Task: estimate the ωB97M(2)//PBE0-D3(BJ) result for the gas-phase reaction AlCl2(OiPr) → AlHCl2 + Me2CO (remark: not checked against measurements; the saddle lies below the separated products).
Answer: one-step activation enthalpy at 298 K 121.8 kJ mol⁻¹

Task: estimate the optB88-vdW//r²SCAN+rVV10 result for the reaction O-[C8H11O2Si]* + HfCp(NMe2)3 → O-Hf(C5H5)(NMe2)2* + [C8H11O2Si]NMe2 (HfCp(NMe2)3 = (cyclopentadienyl)tris(dimethylamido)hafnium) at a full inhibitor layer of trimethoxy(phenyl)silane (bound by SiPh(OMe)3 + H* → SiC8H11O2* + CH4O; 2.1 per nm²) on amorphous SiO2 with 4.1 OH per nm² (1.45 nm² cell) (remark: not checked against measurements; one patch of a glass that a learned potential made; the slab has a lower form).
Answer: ΔE_TS (vs. separated reactants) 1.44 eV, activation barrier from the adsorbed state 2.44 eV, E(adsorbed products) − E(separated reactants) 0.56 eV and reaction energy from the separated reactants to the separated products -0.16 eV

Task: estimate the rev-vdW-DF2 on r²SCAN+rVV10 geometries result for the reaction Si-O + H2O → Si-OH + H-O of one molecule with one Si-O bond in Si2N2O (amorphous) (attack at Si bearing 2 O and 2 N, leaving O attached to 2 Si with a bond angle of 89°, at one 1.67 Å bond selected for a low-energy product) (remark: not checked against measurements; a learned potential made the glass).
Answer: pre-reactive complex energy relative to the separated reactants (free molecule and empty glass) 0.11 eV

Q: What does r²SCAN+rVV10 give for tricarbonyl(1,3-cyclohexadiene)ruthenium adsorbed on bare TiN(100) (associative (non-dissociative) adsorption at 0.86 nm⁻²)?
A: The d_min(O_ads-Ti_surf) is 2.13 Å, the d_min(C_ads-Ti_surf) is 2.15 Å, the maximum change in Ru–C bond length upon adsorption is 0.127 Å and the maximum change in C–O bond length upon adsorption is 0.085 Å.

Task: estimate the r2SCAN result for an O atom (bonded to 1 In and 2 Zn; 2.65 Å from the defect) at an O vacancy (charge +2; the missing O was bonded to 2 In and 2 Zn; nearest metals In at 2.2 Å, Zn at 2.2 Å, Zn at 2.2 Å, In at 2.3 Å and Zn at 3.6 Å) in amorphous multicomponent oxide with In, Ga and Zn cations in a mole ratio of 5:1:6 (remark: not checked against measurements; a learned potential made the glass; includes a lasting rearrangement of the glass; without the cell's charged background, about 0.2 eV higher per unit of positive charge; with the core hole its sign may differ).
Answer: O 1s binding energy shift without final-state effects, relative to the O average in the defect-free film 0.04 eV and initial-state oxygen 1s core-electron binding energy minus that of the same atom without the defect 0.28 eV

Q: What does PBEsol on rescaled r²SCAN geometries give for the neutral N vacancy in hexagonal vanadium nitride VN (P-6m2, #187) (with pure nitrogen as the reservoir for the removed atom) (remark: not checked against measurements)?
A: The formation energy is 3.89 eV.

Q: What does ωB97M-V//ωB97X-D3(BJ) give for the gas-phase dissociation BBr → B + Br (remark: not checked against measurements)?
A: The bond dissociation energy D_0 is 4.37 eV.

Task: estimate the PBEsol + Boltzmann transport with a constant mean free path result for pyrite-type RhSe2 (Pa-3, #205) (DFT-r2SCAN optimised crystal structure) (remark: the same calculation in r2SCAN missed its lab check).
Answer: normal Hall coefficient at 295 K (low field, negative for n-type conduction) -2.17 ×10⁻¹⁰ m³/C

Task: estimate the PBE0-D3(BJ)/SMD//B3LYP-D4 result for the cleavage of the Si-N bond in Si(NHSiH3)2(OH)-NHSiH3 (Si3N4 cluster model) by aqueous HF in the presence of HCl (with 3 extra water molecules treated explicitly, 1 mol L⁻¹ preassembled etchant, via an associative pathway) (remark: this method missed its lab check; the change with temperature is unreliable; ωB97M-V's Si-N barriers are far below those from measured etch rates).
Answer: base-10 logarithm of the per-bond Eyring rate in s⁻¹ at 80 °C and a pre-associated etchant concentration of 1 mol L⁻¹ 5.8

Q: What does LAK + Landauer transport give for the hcp Ru (11-24)[1-100] symmetrical tilt grain boundary containing Ta (substitutional solute on the Ru site, 3.1 atoms nm⁻²) (remark: the same calculation in r2SCAN missed its lab check on pure metals' clean boundaries; may not be converged)?
A: The solute-induced increase in specific grain boundary resistance is -0.003 fΩ m², the RA is 0.746 fΩ m², the mean electron reflection probability is 56.9 % and the area-normalised Landauer conductance, G/A is 0.7626 ×10¹⁵ S/m².

Task: estimate the transition-state theory on HSE06-D3(BJ)//r²SCAN+rVV10 result for the reaction O-H* + HfCp2Me2 → O-Hf(C5H5)2Me* + CH4 (HfCp2Me2 = bis(cyclopentadienyl)dimethylhafnium) at a full inhibitor layer of butanethiol (bound by BuSH + OH* → C4H9S* + H2O; 3.3 per nm²), less one molecule per cell, on a-HfO2 slab with 6.7 surface OH per nm² (1.19 nm² slab cell, gas phase at 10 Pa) (remark: not checked against measurements; one patch of a glass that a learned potential made; with estimated vibrations).
Answer: k_B T² d ln k_des/dT for the gaseous product at 250 °C 0.02 eV and log10(k_des/s⁻¹) of the gaseous product at 250 °C 12.8

Task: estimate the B2GP-PLYP-D3(BJ)//ωB97X-D3(BJ) result for the gas-phase dissociative electron attachment e⁻ + Zn(acac)2 → Zn(acac) + acac⁻ (acac: acetylacetonato) (remark: not checked against measurements).
Answer: thermodynamic threshold (T = 0 K) 1.59 eV